crystal & case & method & remark & segregation energy relative to a substitutional site in bulk Mo (negative = favorable segregation) [eV] \\
\hline
Cl solute at the Σ13 (510)/[001] symmetrical tilt grain boundary of bcc Mo & Mo substitutional site, 1.4 Å off the boundary plane, 1 solute/0.76 nm² & r2SCAN & this method missed its lab check & -1.92 \\